Computed values

Formula; System; Method; Remark; Ω_rel [Å^3]; Strain derivative of the formation energy under tensile biaxial strain in the (111) plane [meV/%]; Strain derivative of the defect formation energy under uniaxial tension along [100] [meV/%]
fcc Al; substitutional tantalum; DFT (PBEsol); this method missed its lab check; -0.2; 1; 0